Computed values

The (110) surface of ZnTe (F-43m) (10.9 Å film) was studied in PET-OMat-S+D3(BJ) (machine-learned potential), where its γ<sub>surf</sub> equals 0.46 J m-2. Experimentally, the (110) surface of ZnTe (F-43m) has a surface energy of 0.56 J/m² ((110) face, fracture energy, fracture experiments).

Within PBEsol, a (11-20)-oriented surface of Ca<sub>4</sub>Sb<sub>2</sub>Se (No. 187) (9.9 Å thin film) is found to have an average nearest-neighbour interatomic distance of 2.894 Å, an extent of the slab's atomic coordinates along the surface normal of 8.407 Å and a shortest interatomic distance of 2.682 Å.

Within r2SCAN, vanadium replacing Sn in Cd<sub>2</sub>Sn<sub>2</sub>GeO<sub>8</sub> (No. 2) (1 of 4 replaced) is found to have a substitution energy of -2.84 eV.

The neutral Cs vacancy in CsTeSeO<sub>6</sub> (No. 74) (36-atom simulation cell, with respect to the elemental phases) was studied in PBE, where its defect formation enthalpy ΔH<sub>f</sub> equals 4.46 eV.